Simulation summary

## bixbyite (Ia-3) In₂O₃ with a hydroxylated (111) face carrying bridging OH at an areal density of 3.4 nm⁻², surface In atom (bonded to 5 O; 1.5 Å below the adsorbate-free surface's top heavy atom) beside the adsorbed product of the step OH* + aniline → NHPh* + H2O, coverage 0.56 per nm²
r²SCAN ΔSCF on r²SCAN+rVV10 geometries results
remark: the product may have lower forms
ΔE_B(In 3d5/2) relative to the substrate line: 0.28 eV
initial-state contribution to the In 3d5/2 core-level shift relative to the substrate peak: 0.34 eV
final-state component of the In 3d5/2 CLS (referenced to the substrate line): -0.06 eV

## zinc blende AsGa (No. 216), F_As, charge +2, F relaxed off the site, no free-carrier scattering, 1e20 defects/cm³, 300 K, relaxation-time approximation
r²SCAN + T-matrix and Boltzmann transport results
remark: this method missed its lab check on dopants that give free carriers; the defect's scattering is probably a little low
upper cutoff frequency for 50% of the cumulative phonon thermal conductivity: 1.3 THz
phonon mean free path (MFP) at which cumulative κ reaches 50% of the total: 150 nm

## neutral N atom interacting with a neutral Te atom in vacuum, lowest electronic state found, head-on collision, by centre-of-mass energy
scalar-relativistic CCSD(T) results
remark: not checked against measurements
distance of closest approach at 1 eV: 1.507 Å
distance of closest approach at 3 eV: 1.449 Å
distance of closest approach at 10 eV: 1.326 Å
distance of closest approach at 30 eV: 1.155 Å
distance of closest approach at 100 eV: 0.911 Å
distance of closest approach at 300 eV: 0.672 Å

## BHBr₂* → BHBr* + Br* on W(110)
harmonic transition-state theory on optB88-vdW//rev-vdW-DF2 results
remark: the same calculation in rev-vdW-DF2 missed its lab check on barriers
decadic logarithm of the forward rate coefficient in s⁻¹ at 200 °C: 12.0
decadic logarithm of the forward rate coefficient in s⁻¹ at 300 °C: 12.2
decadic logarithm of the forward rate coefficient in s⁻¹ at 400 °C: 12.2
log10 of the backward rate constant in site⁻¹ s⁻¹ at 300 °C and unit coverages: 2.4
log10 of the reactive sticking coefficient at 300 °C: 0.0

## diamond cubic Si, (Oᵢ–Cᵢ) defect complex, charge +1, spin 1/2, about Cs symmetry, nucleus: C with 3 Si at 1.79 to 1.82 Å, part of the defect and with the most spin
PBEsol on HSE06 geometries results
remark: sensitive to the k-mesh; rough, as it's sensitive to the k-mesh
isotropic HFCC for ¹³C: 15.4 MHz
dipolar ¹³C hyperfine coupling constant T (A∥ = a_iso + 2T): 18.6 MHz

## gas-phase dissociative electron attachment e⁻ + SiMe2(OEt)2 → SiMe(OEt)2⁻ + CH3
B2GP-PLYP-D3(BJ)//ωB97X-D3(BJ) results
remark: not checked against measurements
thermochemical threshold at 0 K: 2.91 eV

## tetragonal OSn, Taᵢ
r²SCAN+rVV10 with HSE06 band edges results
remark: an unsure finite-size correction; a lower state may be missing; spin-orbit coupling matters here, and is left out; less sure for a partly filled d or f shell; a charge may not be stable; this method missed its lab check
transition level ε(2+/+) measured from the VBM: 0.13 eV
transition level ε(2+/+) measured down from the CBM: 0.14 eV
transition level ε(+/0) measured from the VBM: 0.22 eV
transition level ε(+/0) measured down from the CBM: 0.05 eV

## a-InGaZnO (In:Ga:Zn = 1:3:6), Ga atom (bonded to 4 O; 2.80 Å from the defect) at interstitial H (charge -1; as a hydroxyl; nearest metals Zn at 2.4 Å, Zn at 2.4 Å, Zn at 2.6 Å, Ga at 2.7 Å and Ga at 2.8 Å)
HSE06 on r²SCAN geometries results
remark: such values missed their lab check; a learned potential made the glass; metals trap two of the electrons, and in HSE06 such forms are almost never as stable as charge +1; includes a lasting rearrangement of the glass
⁷¹Ga NMR quadrupolar coupling parameter C_Q: 17.5 MHz